- the aqueous cleavage of the Si-Ge bond of Si(SiH3)2(OH)-GeH3 (a cluster model of SiGe) by OH⁻, 3 further explicit waters, etchant at 1 mol/L, associative path: ωB97M-V/C-PCM//B3LYP-D4 (remark: this method missed its lab check; no saddle was found, so a constrained structure stands in for it) Gibbs energy of the second transition state relative to the separated reactants (Si-Ge breaks, 25 °C) -7.6 kJ/mol
- the aqueous cleavage of the Si-O bond of SiF3-OSiH3 (a cluster model of SiO2) by H3PO4, no further explicit waters, etchant at 1 mol/L, associative path: PBE0-D3(BJ)/SMD//B3LYP-D4 (remark: this method missed its lab check; in ωB97M-V/SMD it lies below a neighboring minimum, so is no barrier from that side) Gibbs energy of the second transition state relative to the separated reactants (H transfer, 25 °C) 41.6 kJ/mol
- the aqueous cleavage of the Si-Cl bond of Si(SiH3)3-Cl (a cluster model of silicon after a halogen's etch) by HF2⁻, 1 further explicit water, etchant at 1 mol/L, associative path: ωB97M-V/C-PCM//B3LYP-D4 (remark: this method missed its lab check; no saddle was found, so a constrained structure stands in for it; with so few waters the separated reactants lie too high, so the etchant seems too reactive) Gibbs energy of the second transition state relative to the separated reactants (Si-Cl breaks, 25 °C) -20.5 kJ/mol
- Si–Ge bond cleavage in SiH2(GeH3)-GeH3 (a cluster model of SiGe) by F⁻ in aqueous solution, 1 extra explicit H2O, etchant concentration 1 mol/L, stepwise via adduct: DLPNO-CCSD(T)/CBS//B3LYP-D4 plus ωB97M-V/SMD solvation (remark: this method missed its lab check; no saddle was found, so a constrained structure stands in for it; with so few waters the separated reactants lie too high, so the etchant seems too reactive) Gibbs energy of the second transition state relative to the separated reactants (Si-Ge breaks, 25 °C) 24.8 kJ/mol, Gibbs energy of the third transition state relative to the separated reactants (Si-O forms, 25 °C) 31.3 kJ/mol
- Si–O bond cleavage in SiF3-OSi(OH)3 (a cluster model of SiO2) by F⁻ in aqueous solution, no extra explicit H2O, [etchant] = 1 M, associative mechanism: PBE0-D3(BJ)/SMD//B3LYP-D4 (remark: this method missed its lab check; no saddle was found, so a constrained structure stands in for it; in ωB97M-V/SMD it lies below a neighboring minimum, so is no barrier from that side; with so few waters the separated reactants lie too high, so the etchant seems too reactive) Gibbs energy of the second transition state relative to the separated reactants (Si-O breaks, 25 °C) 29.3 kJ/mol
- the aqueous cleavage of the Si-Si bond of SiH(SiH3)2-SiH3 (a cluster model of silicon) by F⁻, no further explicit waters, etchant at 1 mol/L, associative path: r2SCAN-D4/SMD//B3LYP-D4 (remark: this method missed its lab check; no saddle was found, so a constrained structure stands in for it; with so few waters the separated reactants lie too high, so the etchant seems too reactive) Gibbs energy of the second transition state relative to the separated reactants (Si-Si breaks, 25 °C) 42.1 kJ/mol
- wet-etch step in which HCl in water breaks the Sn-O bond of the SnO cluster model Sn(OH)-OSnOH, 3 additional explicit water molecules, 1 M preassociated etchant, incoming ligand binds to the metal first: r2SCAN-D4/SMD//B3LYP-D4 (remark: this method missed its lab check; no saddle was found, so a constrained structure stands in for it; includes the metal's uptake of water; the metal may hold too few waters; forms with a further bridge, which can be much lower, were left out) Gibbs energy of the second transition state relative to the separated reactants (Sn-O breaks, 25 °C) -105.2 kJ/mol
- the aqueous cleavage of the Si-Br bond of Si(SiH3)3-Br (a cluster model of silicon after a halogen's etch) by F⁻, 2 further explicit waters, etchant at 1 mol/L, associative path: r2SCAN-D4/SMD//B3LYP-D4 (remark: this method missed its lab check; no saddle was found, so a constrained structure stands in for it) Gibbs energy of the second transition state relative to the separated reactants (Si-Br breaks, 25 °C) -42.0 kJ/mol
- aqueous reaction SiH(OH)2-NHSiH3 + H2PO4⁻ (Si–N scission, SiN_x cluster model), associative attack at 1 molar etchant, with 3 more water molecules included explicitly: ωB97M-V/SMD//B3LYP-D4 (remark: this method missed its lab check; no saddle was found, so a constrained structure stands in for it; in ωB97M-V/SMD it lies below a neighboring minimum, so is no barrier from that side) Gibbs energy of the second transition state relative to the separated reactants (Si-N breaks, 25 °C) -2.5 kJ/mol
- wet-etch step in which H3PO4 in water breaks the Zr-O bond of the ZrO2 cluster model Zr(OH)3-OZr(OH)3, explicit solvation by 4 further H2O, 1 mol dm⁻³ etchant, mechanism in which the metal first coordinates the new ligand: ωB97M-V/SMD//B3LYP-D4 (remark: this method missed its lab check; in ωB97M-V/SMD it lies below a neighboring minimum, so is no barrier from that side; includes the metal's uptake of water; the metal may hold too few waters; forms with a further bridge, which can be much lower, were left out) Gibbs energy of the second transition state relative to the separated reactants (H transfer, 25 °C) -108.8 kJ/mol
- silicon–chlorine bond cleavage by HF in aqueous media on a halogen-etched silicon surface modeled as a Si(SiH3)3–Cl cluster, 1 extra explicit H2O, etchant concentration 1 mol/L, stepwise via adduct: ωB97M-V/C-PCM//B3LYP-D4 (remark: this method missed its lab check; no saddle was found, so a constrained structure stands in for it; in ωB97M-V/SMD it lies below a neighboring minimum, so is no barrier from that side) Gibbs energy of the second transition state relative to the separated reactants (Si-Cl breaks, 25 °C) 61.8 kJ/mol
- wet-etch step in which aqueous NH2OH, reacting through its O, breaks the Si-O bond of Si(OSiH3)2F-OSiH3 (cluster model for SiO2), associative attack at 1 molar etchant, with 3 more water molecules included explicitly: LC-ωPBE-D3(BJ)/SMD//B3LYP-D4 (remark: this method missed its lab check; in ωB97M-V/SMD it lies below a neighboring minimum, so is no barrier from that side) Gibbs energy of the second transition state relative to the separated reactants (H transfer, 25 °C) 67.8 kJ/mol, Gibbs energy of the third transition state relative to the separated reactants (Si-O breaks, 25 °C) 76.0 kJ/mol
- HF2⁻-mediated Si–O bond scission in the SiGe model cluster Si(GeH3)3-OH in water, associative attack at 1 molar etchant, with 3 more water molecules included explicitly: r2SCAN-D4/SMD//B3LYP-D4 (remark: this method missed its lab check; in ωB97M-V/SMD it lies below a neighboring minimum, so is no barrier from that side) Gibbs energy of the second transition state relative to the separated reactants (Si-O breaks and H transfer, 25 °C) 37.2 kJ/mol
- cleavage of the Si–Si bond in the Si cluster model SiF3-SiH2SiH3 by aqueous OH⁻, associative attack at 1 molar etchant, with 3 more water molecules included explicitly: ωB97M-V/C-PCM//B3LYP-D4 (remark: this method missed its lab check; in ωB97M-V/SMD it lies below a neighboring minimum, so is no barrier from that side) Gibbs energy of the second transition state relative to the separated reactants (2 H transfers, 25 °C) 9.8 kJ/mol
- wet-etch step in which HF in water breaks the Ti-O bond of the TiO2 cluster model Ti(OH)F2-OTi(OH)3, explicit solvation by 3 further H2O, 1 mol dm⁻³ etchant, mechanism in which the metal first coordinates the new ligand: LC-ωPBE-D3(BJ)/SMD//B3LYP-D4 (remark: this method missed its lab check; no saddle was found, so a constrained structure stands in for it; includes the metal's uptake of water; the metal may hold too few waters; forms with a further bridge, which can be much lower, were left out) Gibbs energy of the second transition state relative to the separated reactants (Ti-O breaks, 25 °C) -3.2 kJ/mol
- the aqueous cleavage of the Si-Ge bond of SiH(GeH3)(OH)-GeH3 (a cluster model of SiGe) by water (helped by NH3), 3 further explicit waters, etchant at 1 mol/L, associative path: ωB97M-V/C-PCM//B3LYP-D4 (remark: this method missed its lab check; in ωB97M-V/SMD it lies below a neighboring minimum, so is no barrier from that side) Gibbs energy of the second transition state relative to the separated reactants (Si-Ge breaks, 25 °C) 37.1 kJ/mol
- the aqueous cleavage of the Ti-N bond of Ti(OH)3-NHTi(OH)3 (a cluster model of the oxidised surface of a nitride of Ti) by HCl, 3 further explicit waters, etchant at 1 mol/L, its parts already together, a path on which the metal first binds the new group: PBE0-D3(BJ)/SMD//B3LYP-D4 (remark: this method missed its lab check; no saddle was found, so a constrained structure stands in for it; includes the metal's uptake of water; the metal may hold too few waters; forms with a further bridge, which can be much lower, were left out) Gibbs energy of the second transition state relative to the separated reactants (Ti-N breaks, 25 °C) -28.2 kJ/mol